Computed values

PBE0-D3(BJ)//ωB97X-D3(BJ) predicts that gaseous CHF2CF2CH2F (name: 1,1,2,2,3-pentafluoropropane) (remark: not checked against measurements; not a one-electron transition, so may not be a spectrum's first strong band; the ion is at best metastable) has an anion vertical detachment energy (the anion is in loosely held pieces) of 4.66 eV. HISS gives interstitial hydrogen in amorphous indium gallium zinc oxide (In:Ga:Zn = 1:3:2) (168-atom supercell, sample 1, EF at the CBM, referenced to ½H2) (remark: a learned potential made the glass; not checked against measurements) a formation energy at the most stable site (charge +1) of -0.46 eV and a formation energy at the most stable site (charge -1, counting only the hydride at -1) of -0.07 eV. HSE06 hybrid DFT gives Hf-site Ba in monoclinic HfO2 [No. 14] an emission width at 300 K (electron capture at charge -1) of 0.81 eV. LC-ωPBE-D3(BJ)/SMD//B3LYP-D4 gives the aqueous cleavage of the Si-Si bond of SiH2(OH)-Si(SiH3)2GeH3 (a cluster model of SiGe) by HF (3 further explicit waters, etchant at 1 mol/L, associative path) (remark: this method missed its lab check) a Gibbs energy of the reactant complex relative to the separated reactants (25 °C) of 21.6 kJ/mol, a Gibbs energy of the first transition state relative to the separated reactants (Si-F forms and 2 H transfers, 25 °C) of 53.7 kJ/mol, a Gibbs energy of the first intermediate relative to the separated reactants (adduct, 25 °C) of 52.8 kJ/mol, a Gibbs energy of the second transition state relative to the separated reactants (Si-Si breaks, 25 °C) of 78.6 kJ/mol, a Gibbs energy of the second intermediate relative to the separated reactants (with the bond broken and a new group on the center, 25 °C) of 65.8 kJ/mol and a Gibbs energy of the product complex relative to the separated reactants (25 °C) of -69.0 kJ/mol.